Simulation summary

Be2(BO3)F [R-3c] by r²SCAN → d_NN(B–O) 1.37 Å, d_NN(Be–F) 1.57 Å
ordered Mg0.75Cd0.25O [Cmmm] by r²SCAN → d_NN(Mg–O) 2.09 Å, d_NN(Cd–O) 2.27 Å
ordered Hg0.5Zn0.5S [P-4m2] by r²SCAN → d_NN(Zn–S) 2.35 Å, d_NN(Hg–S) 2.55 Å
TaNi2Te3 [P2_1/m] by r2SCAN+rVV10 → nearest-neighbour Ni–Ni distance 2.49 Å, d_NN(Ni–Te) 2.51 Å, d_NN(Ni–Ta) 2.62 Å
Na6WP4 [P63mc] by r²SCAN → d_NN(W–P) 2.30 Å, d_NN(Na–P) 2.88 Å
Hg3BeS4 [I-42m] by r²SCAN → d_NN(Be–S) 2.13 Å, d_NN(Hg–S) 2.56 Å
Ti15VO24 [P1] by r2SCAN+U → d_NN(Ti–O) 1.89 Å, d_NN(V–O) 2.09 Å
CsInAl2I8 [R-3] by r2SCAN+rVV10 → d_NN(Al–I) 2.54 Å, d_NN(In–I) 3.44 Å, d_NN(Cs–I) 4.06 Å
Na2BaMn(PO4)2 [P-3m1] by r2SCAN+U → d_NN(P–O) 1.53 Å, d_NN(Mn–O) 2.15 Å, d_NN(Na–O) 2.34 Å, d_NN(Ba–O) 2.76 Å
Ba2LuFeO6 [Fm-3m] by r2SCAN+U → d_NN(Fe–O) 1.89 Å, d_NN(Lu–O) 2.18 Å, d_NN(Ba–O) 2.88 Å
FeAsTe [P21/c] by r²SCAN → d_NN(Fe–As) 2.32 Å, d_NN(Fe–Te) 2.57 Å
Y2Se3 [Fddd] by r2SCAN+rVV10 → d_NN(Y–Se) 2.84 Å